amorphous mixed oxide of indium, gallium and zinc in the atomic proportions 3:1:1, In atom (neighbours O at 2.01, 2.04, 2.06 and 2.16 Å; nearest metal Ga at 3.13 Å; 2.31 Å from the defect) at an O vacancy (charge +1; the missing O was bonded to 2 In and 1 Ga; nearest metals In at 1.7 Å, Ga at 2.0 Å, In at 2.3 Å, In at 3.0 Å and In at 3.4 Å) / r²SCAN (remark: a learned potential made the glass; it may ionize in a larger cell; this form is never the stable one in HSE06) / s-projected atomic spin population (PAW sphere) 0.008 electrons / p-orbital spin population in the atom's PAW sphere 0.005 electrons / net spin of d character in the atom's projector augmented-wave sphere 0.005 electrons